Calculated properties

- gaseous (CH2SiH3)2, name: 1,4-disilabutane: binary-encounter-Bethe (BEB) theory on G0W0 levels//ωB97X-D3(BJ) (remark: not checked against measurements) electron-impact TICS at 12 eV 0.211 Å², electron-impact TICS at 15 eV 2.11 Å², electron-impact TICS at 20 eV 5.87 Å², electron-impact TICS at 30 eV 11.0 Å², electron-impact TICS at 50 eV 14.4 Å², electron-impact TICS at 70 eV 14.8 Å²
- gaseous ZrCl3I, name: trichloroiodozirconium: binary-encounter-Bethe (BEB) theory on G0W0 levels//ωB97X-D3(BJ) (remark: not checked against measurements) electron-impact TICS at 12 eV 0.578 Å², electron-impact TICS at 15 eV 3.55 Å², electron-impact TICS at 20 eV 8.60 Å², electron-impact TICS at 30 eV 14.7 Å², electron-impact TICS at 50 eV 18.9 Å², electron-impact TICS at 70 eV 19.4 Å²
- gaseous CuHCl, name: chlorohydridocopper: binary-encounter-Bethe (BEB) theory on Hartree-Fock orbitals with an ωB97M-V threshold (remark: not checked against measurements) electron-impact TICS at 12 eV 0.276 Å²
- gaseous TiF4(PH3), name: tetrafluoro(phosphine)titanium: binary-encounter-Bethe (BEB) theory on G0W0 levels//ωB97X-D3(BJ) (remark: not checked against measurements) electron-impact TICS at 12 eV 0.0416 Å², electron-impact TICS at 15 eV 0.368 Å², electron-impact TICS at 20 eV 2.66 Å², electron-impact TICS at 30 eV 6.56 Å², electron-impact TICS at 50 eV 10.3 Å², electron-impact TICS at 70 eV 11.7 Å²
- gaseous C2H5Br, name: bromoethane: binary-encounter-Bethe (BEB) theory on G0W0 levels//ωB97X-D3(BJ) (remark: not checked against measurements) electron-impact TICS at 12 eV 0.498 Å², electron-impact TICS at 15 eV 1.72 Å², electron-impact TICS at 20 eV 4.15 Å², electron-impact TICS at 30 eV 7.49 Å², electron-impact TICS at 50 eV 9.97 Å², electron-impact TICS at 70 eV 10.3 Å²
- gaseous SiFCl2I, name: dichlorofluoroiodosilane: binary-encounter-Bethe (BEB) theory on G0W0 levels//ωB97X-D3(BJ) (remark: not checked against measurements) electron-impact TICS at 12 eV 0.450 Å², electron-impact TICS at 15 eV 2.27 Å², electron-impact TICS at 20 eV 5.77 Å², electron-impact TICS at 30 eV 10.6 Å², electron-impact TICS at 50 eV 14.2 Å², electron-impact TICS at 70 eV 14.8 Å²
- gaseous NbCl5(NHMe2), name: pentachloro(dimethylamine)niobium: binary-encounter-Bethe (BEB) theory on Hartree-Fock orbitals with an ωB97M-V threshold (remark: not checked against measurements) electron-impact TICS at 12 eV 0.181 Å², electron-impact TICS at 15 eV 2.39 Å², electron-impact TICS at 20 eV 8.51 Å², electron-impact TICS at 30 eV 17.1 Å², electron-impact TICS at 50 eV 24.4 Å², electron-impact TICS at 70 eV 26.0 Å²
- gaseous Sc(OH)3, name: trihydroxoscandium: binary-encounter-Bethe (BEB) theory on G0W0 levels//ωB97X-D3(BJ) (remark: not checked against measurements) electron-impact TICS at 12 eV 0.246 Å², electron-impact TICS at 15 eV 1.48 Å², electron-impact TICS at 20 eV 3.57 Å², electron-impact TICS at 30 eV 6.43 Å², electron-impact TICS at 50 eV 9.14 Å², electron-impact TICS at 70 eV 10.0 Å²
- gaseous SiH3(NCO), name: (isocyanato)silane: binary-encounter-Bethe (BEB) theory on G0W0 levels//ωB97X-D3(BJ) (remark: not checked against measurements) electron-impact TICS at 12 eV 0.0882 Å², electron-impact TICS at 15 eV 0.766 Å², electron-impact TICS at 20 eV 2.59 Å², electron-impact TICS at 30 eV 5.50 Å², electron-impact TICS at 50 eV 7.98 Å², electron-impact TICS at 70 eV 8.61 Å²
- gaseous PO2Br, name: bromodioxophosphorus: binary-encounter-Bethe (BEB) theory on G0W0 levels//ωB97X-D3(BJ) (remark: not checked against measurements) electron-impact TICS at 12 eV 0.00182 Å², electron-impact TICS at 15 eV 0.699 Å², electron-impact TICS at 20 eV 2.65 Å², electron-impact TICS at 30 eV 5.60 Å², electron-impact TICS at 50 eV 8.28 Å², electron-impact TICS at 70 eV 9.02 Å²